First-principles data

At the PBEsol ΔSCF on r2SCAN+rVV10 geometries level, an F atom (bonded to Ge of the surface; 0.7 Å above the adsorbate-free surface's top heavy atom) of reacted ClF3 (split into ClF (on H) and 2 × F (on Ge)) on H-terminated Ge(100)-(2×1) (one H per dimer atom) (coverage 0.78 per nm²) (remark: not checked against measurements; other products may be lower) shows a core-level F 1s binding-energy shift (relative to F bonded to Cl in gaseous ClF3, a mean over 3 such atoms) of -4.11 eV.
At the HSE06 ΔSCF on r2SCAN+rVV10 geometries level, an F atom (bonded to 3 Zn of the surface) of reacted HF (split into F (on Zn) and H (on O)) on wurtzite ZnO(10-10) fluorinated to 11.9 F/nm² (coverage 0.75 per nm²) (remark: not checked against measurements; the surface is metastable, as it has a lower form; other products may be lower) shows a core-level F 1s binding-energy shift (relative to F bonded to H in gaseous HF) of -2.76 eV.
At the r2SCAN ΔSCF on r2SCAN+rVV10 geometries level, an F atom (bonded to Cl; one of 2 alike) of intact adsorbed ClF3 on amorphous Al2O3 with 7.2 OH per nm² (coverage 0.90 per nm²) (remark: not checked against measurements; one small patch, and a learned potential made the glass; the surface is metastable, as it has a lower form; at best metastable, as a reacted form is lower; less sure, as electrons probably drifted into a level that the hole pulls down) shows a core-level F 1s binding-energy shift (relative to F bonded to Cl in gaseous ClF3, a mean over 2 such atoms) of -2.78 eV and a final-state (screening) part of the F 1s shift (relative to F bonded to Cl in gaseous ClF3, a mean over 2 such atoms) of -1.91 eV.
According to PBEsol ΔSCF on r2SCAN geometries, F on O's site next to Zr on Hf's site in monoclinic HfO2 [P21/c] (charge +1, on the O site with 3 Hf at 2.04 to 2.14 Å, atom: F with 2 Hf at 2.15 to 2.18 Å, 1 Zr at 2.30 Å and 6 O at 2.50 to 2.78 Å, part of the defect) (remark: such values missed their lab check, which had only other elements) has a core-level F 1s binding-energy shift (relative to F on O's site at charge +1) of -0.04 eV.